Simulation summary

Formula; Space group; System; Theory; Density of states within about 0.4 eV of the Fermi energy [states/eV per atom]
NbMoCN; P-6m2, No. 187; neutral Nb-on-Mo antisite, 32-atom cell; DFT-HSE06; 0.301